Computed values

r2SCAN+rVV10 predicts that cubic MgCoRuTa [#216] (on the lattice of TaRuCoZn) has a net magnetization of 0.00 μ_B/atom.

HSE06 gives orthorhombic In$_4$AuNiCa$_2$ [#38] a computed E$_g$ of 0.00 eV.

PBEsol gives cubic TlIrTiMg [#216] an atomic volume of 16.7 Å³/atom.

r2SCAN gives tetragonal BaSrO$_2$ [#141] a min. optical phonon freq. at Γ (imag. as negative) of 90.99 cm^-1, a lattice thermal conductivity at 300 K, averaged over x, y and z of 2.869 W m⁻¹ K⁻¹, a basal-plane (⊥ c) lattice thermal conductivity at T = 300 K of 2.907 W m⁻¹ K⁻¹, a κ$_{ph}$ ∥ c at 300 K of 2.792 W m⁻¹ K⁻¹ and a mean κ$_{lat}$ of the monoisotopic crystal at T = 300 K of 2.871 W m⁻¹ K⁻¹.

HISS predicts that tetragonal InAuAg$_2$ [#123] (on the lattice of Pd2AuIn) has a computed E$_g$ of 0.00 eV.

PET-OMat-S (machine-learned potential) gives cubic HgZn$_3$S$_4$ [#215] a lattice thermal conductivity at 300 K, averaged over x, y and z of 4.705 W m⁻¹ K⁻¹ and a mean κ$_{lat}$ of the monoisotopic crystal at T = 300 K of 4.849 W m⁻¹ K⁻¹.

PBEsol gives LuCoF6 [R-3] a D(E) averaged from about 0.2 eV below to about 0.2 eV above E$_F$ of 0.862 states/eV per atom, a near-E$_F$ spin polarization of -100 %, a Voigt–Reuss–Hill shear modulus of 21.18 GPa, an aggregate Young's modulus Y (VRH) of 37.61 GPa, a stiffness matrix element C11 of 36.82 GPa and a stiffness matrix element C12 of -22.29 GPa.

PBEsol gives orthorhombic InZnScO$_4$ [#74] an electron band mass of 0.28 m₀.

r2SCAN predicts that monoclinic Al$_3$Cd$_3$Sb$_3$SO$_2$ [#8] has an atomic volume of 23.9 Å³/atom.

r2SCAN predicts that monoclinic Cd$_2$Pb$_4$S$_3$Se$_3$ [#12] has an atomic volume of 25.9 Å³/atom.

MS-B86bl gives rhombohedral Ca$_4$N$_2$HI [#166] an atomic volume of 20.2 Å³/atom.

HSE06 predicts that ScZrTi2Bi2 [I4mm] has a min. optical phonon freq. at Γ (imag. as negative) of 73.76 cm^-1.

r2SCAN gives Be2SSe [P-4m2] (+1.6% uniaxial strain along [110]) an atomic volume of 15.9 Å³/atom.

r2SCAN+D3(BJ)-ATM predicts that monoclinic Cu$_2$GeSeTe$_2$ [#8] has a D(E) averaged from about 0.4 eV below to about 0.4 eV above E$_F$ of 0.257 states/eV per atom.

HSE06 gives hexagonal Cu$_2$W [#191] a ΔH$_f$ of 0.54 eV/atom.

HSE06 gives Y2Co2Ga [Immm] a computed E$_g$ of 0.00 eV.

PBEsol gives rhombohedral Au$_2$Pt$_3$ [#166] a ΔH$_f$ of 0.04 eV/atom.

MACE-MPA-0 (machine-learned potential) predicts that W5Nb3 [Pm] has an atomic volume of 17.0 Å³/atom.

PET-OMAD-S (machine-learned potential) gives triclinic AgCuMo$_8$ [#2] a compression modulus of 228 GPa.

PBEsol predicts that tetragonal NbYO$_4$ (+0.8% biaxial strain in the (001) plane) has a strain-induced change in total energy of 1.618 meV/atom and an avg. in-plane stress (+ = tension) of 2.629 GPa.

optB88-vdW gives Ta2W3Mo2 [R-3m] a D(E) averaged from about 0.2 eV below to about 0.2 eV above E$_F$ of 0.412 states/eV per atom.

MACE-MPA-0 (machine-learned potential) predicts that RbK2Cu3AsP [R3m] has a compression modulus of 21 GPa.

r2SCAN predicts that tetragonal GaIn$_2$Zr [#139] (at 1 GPa) has a volumetric strain of -1.048 %.

r2SCAN predicts that Ba2SrIn [P4mm] has a D(E) averaged from about 0.2 eV below to about 0.2 eV above E$_F$ of 1.222 states/eV per atom, a mean Fermi velocity ⟨v$_F$⟩ of 2.741 10⁵ m/s, an intraband plasma frequency ω$_p$ (isotropic average) of 2.599 eV, a Drude plasma frequency for light polarized in the basal plane of 2.812 eV, a bare c-axis plasma frequency ω$_p$,c of 2.107 eV and a (ρλ)_avg over directions of 25.54 10⁻¹⁶ Ω m².

r2SCAN+D3(BJ)-ATM gives tetragonal ZrAgRb$_2$OF$_5$ [#107] an electron band mass of 0.56 m₀.

HISS gives trigonal Au$_2$Pt [#164] (remark: without LO-TO splitting) an ω$_{max}$(Γ) of 143 cm^-1.

r2SCAN+rVV10 predicts that trigonal Sn$_2$HfS$_2$Se$_4$ [#156] has an atomic volume of 25.0 Å³/atom.

r2SCAN predicts that tetragonal NbBiO$_4$ [#88] has a directionally averaged hole effective mass (harmonic mean) of 1.263 m₀.

r2SCAN+D3(BJ) predicts that InNbO4 [F-43m] has a computed E$_g$ of 5.03 eV.

r2SCAN predicts that rhombohedral AlGa$_3$PSb$_3$ [#160] has a lattice parameter a of 4.235 angstrom, a c-axis lattice parameter of 41.41 angstrom, a D$_{calc}$ of 4.899 g/cc and a mean NN distance of 2.545 angstrom.

PBEsol predicts that tetragonal Zn$_8$SeTe$_7$ [#115] has a stiffness matrix element C13 of 41.08 GPa, a stiffness matrix element C33 of 72.41 GPa, a stiffness matrix element C44 of 32.89 GPa, a ν$_{VRH}$ of 0.295, an aggregate compressional wave velocity V$_P$ of 3.849 km/s and an isotropic aggregate V$_S$ of 2.077 km/s.

HSE06 gives tetragonal Zn$_3$Mg$_2$S$_4$Se [#119] a computed direct gap E$_g$,dir of 3.477 eV.